DFT results

rev-vdW-DF2 gives the reaction of MoH* with H* forming Mo* and H2* on Mo(321) (remark: this method missed its lab check; probably too high; no saddle, and the path may rise further) an energy of the proposed path's top above the separately adsorbed reactants of 1.08 eV.

optB88-vdW//rev-vdW-DF2 gives the Langmuir–Hinshelwood reaction of Ta(NH)I2* with H* yielding Ta(NH)I* and HI* on N-terminated epsilon-TaN(10-11) (remark: the same calculation in rev-vdW-DF2 missed its lab check; no saddle, and the path may rise further) an energy of the proposed path's top above the separately adsorbed reactants of 2.84 eV.